First-principles data

When the step along [011] on the Al-ended (100) surface of NiAl (space group Pm-3m) (unreconstructed, one layer high) is calculated with GGA-PBEsol (remark: not checked against measurements; fitted to a few narrow terraces), the step-step repulsion coefficient A (in an energy per length of A/w² for terraces of width w) is 541 meV Å.